{"formula": "a free-standing (100) film of 6 cation layers cut from non-polar orthorhombic (Pbcn) HfO2", "case": "indexed on a 4.9 × 5.7 × 5.2 Å cell, with 2 H2O taken up on each face per 30 Å² cell", "xc": "HSE06 on r2SCAN+rVV10 geometries", "remark": "not checked against measurements; sensitive to the arrangement of H", "absolute difference in E_vac between the top and bottom surfaces [eV]": 0.00, "change in ionization potential relative to the bare film (from the bulk VBM, averaged over both surfaces) [eV]": -0.54}
{"formula": "slab model of the antipolar orthorhombic Pbca ZrO2 (201) surface (free-standing, 8 cation layers)", "case": "orientation given for a 10.1 × 5.3 × 5.1 Å bulk cell, each surface carrying 3 adsorbed H2O per 75 Å²", "xc": "PBEsol on r2SCAN+rVV10 geometries", "remark": "not checked against measurements; sensitive to the arrangement of H", "absolute difference in E_vac between the top and bottom surfaces [eV]": 0.00}
{"formula": "free-standing (001) slab of monoclinic (P21/c) Hf0.5Zr0.5O2 with 6 cation layers", "case": "Hf and Zr on alternating planes, each surface covered with 1 HCl per 27 Å² cell", "xc": "PBEsol on r2SCAN+rVV10 geometries", "remark": "not checked against measurements; sensitive to the arrangement of H", "absolute difference in E_vac between the top and bottom surfaces [eV]": 0.64}